Simulation summary

formula, space group, case, method, remark, result
W4ScN6, #162, (0001) surface plane, RPBE, -, DFT-RPBE adsorption energy E_ads of O 1.17 eV
ThNa2As2, #62, -, DFT (r2SCAN), -, magnetization M 0.00 μ_B/atom
ZnBeO2, Pna21, "gap: HSE06, wavelength: 589, thickness: 500", DFT (r2SCAN), -, theoretical Kane energy E_P of the lowest direct interband transition 1.78 eV
AlTlO2, #155, (10-11) surface plane, DFT (r2SCAN), -, IP from the functional used for the slab 5.15 eV; χ (same functional as the slab calculation) 2.17 eV
"AlN (cubic, dopant Mg, dopant density 10^15/cm³, growth temp. 1100 °C, anion share 1)", -, -, r2SCAN, -, electron chemical potential at room temperature 0.342 eV; chemical potential excess over saturation -1.68 eV
RhK3Br6, #14, -, DFT (r2SCAN), -, ρ_calc 3.59 g/cm^3; decomposition energy ΔE_d (compound minus competing phases) 27 meV atom⁻¹; energy of cohesion 3.00 eV/atom
NbS2Br2, #2, -, r2SCAN+rVV10, -, ΔE_f -1.01 eV/atom
CuSmAs2, #129, -, DFT (r2SCAN), 4f levels left out, theoretical VBM–CBM gap 0.00 eV